DFT results

1. a-SiO2 slab with 4.1 surface OH per nm², reaction O-[C3H9Si]* + MoOF4 → O-MoOF3* + [C3H9Si]F at a full inhibitor layer of (dimethylamino)trimethylsilane (bound by SiMe3(NMe2) + H* → SiC3H9* + C2H7N; 2.8 per nm²), 1.45 nm² supercell, gas pressure 10 Pa: transition-state theory on rev-vdW-DF2//r2SCAN+rVV10 (remark: not checked against measurements; an unconfirmed saddle; one patch of a glass that a learned potential made; the separated products may be too high; the slab has a lower form; with estimated vibrations) log10(r_net / s⁻¹) per site at 250 °C, competing reactions neglected -9.7, log10(r_net / s⁻¹) per site at 400 °C, competing reactions neglected -7.7, log10(r_net / s⁻¹) per site at 550 °C, competing reactions neglected -6.4